DFT results

DFT (PBEsol) run on Ge3Si5 [Pmm2, No. 25], +4.5% biaxial strain in the (001) plane finished: lowest zone-centre optic mode frequency (negative when imaginary) = 96.98 cm-1
DFT (r2SCAN) run on Th3Si2 [P4/mbm, No. 127] (remark: without LO-TO splitting) finished: highest phonon wavenumber at q = 0 (without LO–TO splitting) = 325 cm-1
PET-MAD-S 1.6 (machine-learned potential) run on AuInSn2 [P-3m1] finished: bulk modulus K = 45 GPa
PET-MAD-S 1.6 (machine-learned potential) run on TaNb3C4 [Cmmm, No. 65] finished: ΔH_f = -0.71 eV/atom
DFT (PBEsol) run on half-Heusler NiMnSb [F-43m, No. 216], at 20 GPa finished: net spin moment = 1.31 μB/atom; vs observed: NiMnSb (F-43m) at ambient pressure: saturation moment per atom 1.4 μB (ground state)
AM05 run on BaS2 [C2/c] (remark: doubtful) finished: hole eff. mass (directional harmonic avg.) = 1.498 m_0
rev-vdW-DF2 run on CuSiSb2 [P4/mmm, No. 123] finished: electronic density of states near the Fermi level (within about 0.2 eV) = 0.500 states/eV per atom
DFT (PBE) run on CsHgSb [P63/mmc, No. 194] finished: stiffness matrix element C44 = 7.67 GPa, Hill-averaged Poisson ratio = 0.262, polycrystalline longitudinal sound velocity = 2.386 km/s, speed of sound (shear waves, polycrystal) = 1.354 km/s, θ_D from elastic constants = 128.5 K
r²SCAN+D3(BJ) run on Mo2S3Se [P21/m], +1.2% biaxial strain in the (001) plane finished: longest center-to-vertex distance in the Se coordination polyhedron = 2.530 Å, relative change in the (001) interplanar spacing = -0.486 %
revPBE run on WMoS4, sheet, +1.5% biaxial strain in its plane finished: computed energy gap = 1.32 eV
DFT (PBE) run on NbAl5 [P-3m1, No. 164] finished: cell volume per atom = 17.0 Å^3/atom
GLLB-SC run on In3GaO6 [R3, No. 146] (remark: doubtful) finished: hole eff. mass (directional harmonic avg.) = 2.061 m_0